Simulation summary

Compound  Case  Method  Remark  Result
the reaction N2H4* → NH2NH* + H* on Ru(0001) precovered with 1.3 (Cp) per nm²  1.59 nm² cell  harmonic transition-state theory on rev-vdW-DF2  this method missed its lab check on clean surfaces' barriers  log10 kf(200 °C) in s⁻¹ 5.7; log10 kf(300 °C) in s⁻¹ 7.0; log10 kf(400 °C) in s⁻¹ 7.9; lg(k_rev/s⁻¹) at 300 °C, site-normalised, unit coverages -0.4
reaction EtCpH* → (EtCp)* + H* on Ni-terminated δ-Ni2Si(100) (axes b < a < c)  EtCpH: 1-ethylcyclopentadiene  harmonic transition-state theory on r2SCAN+rVV10//rev-vdW-DF2  the same calculation in rev-vdW-DF2 missed its lab check on barriers  log10 kf(200 °C) in s⁻¹ 6.5; log10 kf(300 °C) in s⁻¹ 7.7; log10 kf(400 °C) in s⁻¹ 8.6; lg(k_rev/s⁻¹) at 300 °C, site-normalised, unit coverages 7.9; log10 of the fraction of gas-phase collisions with the surface that lead to reaction at 300 °C 0.0
COH* -> CO* + H* on IrSi(011) with Si termination, in the b < a < c setting  -  harmonic transition-state theory on r2SCAN+rVV10//rev-vdW-DF2  the same calculation in rev-vdW-DF2 missed its lab check on barriers  log10 kf(200 °C) in s⁻¹ 9.0; log10 kf(300 °C) in s⁻¹ 9.7; log10 kf(400 °C) in s⁻¹ 10.2; lg(k_rev/s⁻¹) at 300 °C, site-normalised, unit coverages -2.0
HN(CH3)2_ads → N(CH3)2_ads + H_ads on silicon-terminated tetragonal MoSi2(112)  -  harmonic transition-state theory on rev-vdW-DF2  this method missed its lab check on barriers  log10 kf(200 °C) in s⁻¹ 4.5; log10 kf(300 °C) in s⁻¹ 6.0; log10 kf(400 °C) in s⁻¹ 7.1; lg(k_rev/s⁻¹) at 300 °C, site-normalised, unit coverages 0.9; log10 of the fraction of gas-phase collisions with the surface that lead to reaction at 300 °C -0.1
the reaction cyclo[C(CHC)CCHCHCH]* + O* → cyclo[C(CHC)CCCHCH]* + OH* on Rh(211)  -  harmonic transition-state theory on optB88-vdW//rev-vdW-DF2  the same calculation in rev-vdW-DF2 missed its lab check on barriers  log10 of the forward rate constant in s⁻¹ at 200 °C, per site at unit coverages -2.8; log10 of the forward rate constant in s⁻¹ at 300 °C, per site at unit coverages 0.0; log10 of the forward rate constant in s⁻¹ at 400 °C, per site at unit coverages 1.9; lg(k_rev/s⁻¹) at 300 °C, site-normalised, unit coverages -0.2
the reaction SiFI3* → SiFI2* + I* on Si-terminated TaSi2(10-12)  -  harmonic transition-state theory on optB88-vdW//rev-vdW-DF2  the same calculation in rev-vdW-DF2 missed its lab check on barriers  log10 kf(200 °C) in s⁻¹ 10.9; log10 kf(300 °C) in s⁻¹ 11.2; log10 kf(400 °C) in s⁻¹ 11.4; log10 of the fraction of gas-phase collisions with the surface that lead to reaction at 300 °C -0.2
NH3* + I* → NH2* + HI* step on the (110) surface of IrAl with mixed Al/Ir termination  -  harmonic transition-state theory on rev-vdW-DF2  this method missed its lab check on barriers  log10 of the forward rate constant in s⁻¹ at 200 °C, per site at unit coverages -4.7; log10 of the forward rate constant in s⁻¹ at 300 °C, per site at unit coverages -1.8; log10 of the forward rate constant in s⁻¹ at 400 °C, per site at unit coverages 0.2; lg(k_rev/s⁻¹) at 300 °C, site-normalised, unit coverages 11.5
AlF2(ads) → AlF(ads) + F(ads) on Al-terminated Al3Ti(110)  -  harmonic transition-state theory on optB88-vdW//rev-vdW-DF2  the same calculation in rev-vdW-DF2 missed its lab check on barriers  log10 kf(200 °C) in s⁻¹ 6.8; log10 kf(300 °C) in s⁻¹ 7.9; log10 kf(400 °C) in s⁻¹ 8.7; lg(k_rev/s⁻¹) at 300 °C, site-normalised, unit coverages 12.2
the reaction BN* → B* + N* on Si-terminated C54-TiSi2(111)  -  harmonic transition-state theory on optB88-vdW//rev-vdW-DF2  the same calculation in rev-vdW-DF2 missed its lab check on barriers; the surface itself rearranges; the barrier may be too low, as DFT didn't follow the whole path  log10 kf(200 °C) in s⁻¹ -0.1; log10 kf(300 °C) in s⁻¹ 2.3; log10 kf(400 °C) in s⁻¹ 3.9; lg(k_rev/s⁻¹) at 300 °C, site-normalised, unit coverages 0.9
reaction Al(CH3CH(CH3)O)(C2H5)* → Al(CH3CH(CH3)O)* + C2H5* on Al-terminated γ-TiAl(110)  -  harmonic transition-state theory on RPBE//rev-vdW-DF2  -  log10 kf(200 °C) in s⁻¹ 5.7; log10 kf(300 °C) in s⁻¹ 7.0; log10 kf(400 °C) in s⁻¹ 7.9; lg(k_rev/s⁻¹) at 300 °C, site-normalised, unit coverages 10.8
loss of one H atom from adsorbed CH3CH(CH)NC(CH3)N to the Co(0001) surface, leaving CH3CH(C)NC(CH3)N* and H*  -  harmonic transition-state theory on RPBE//rev-vdW-DF2  -  log10 kf(200 °C) in s⁻¹ 7.7; log10 kf(300 °C) in s⁻¹ 8.7; log10 kf(400 °C) in s⁻¹ 9.4; lg(k_rev/s⁻¹) at 300 °C, site-normalised, unit coverages 4.4
reaction MoCp(CO)2(NO)* → MoCp(CO)(NO)* + CO* on Mo(110) precovered with 11.4 O per nm²  surface cell area 1.75 nm²  harmonic transition-state theory on RPBE//rev-vdW-DF2  the layer rearranges into a higher form than its reference, and a lower one may exist; the layer has a lower arrangement that the search missed; the barrier may be too high, as the path starts above the reactants' lowest state  log10 kf(200 °C) in s⁻¹ -1.5; log10 kf(300 °C) in s⁻¹ 0.8; log10 kf(400 °C) in s⁻¹ 2.5; lg(k_rev/s⁻¹) at 300 °C, site-normalised, unit coverages -5.5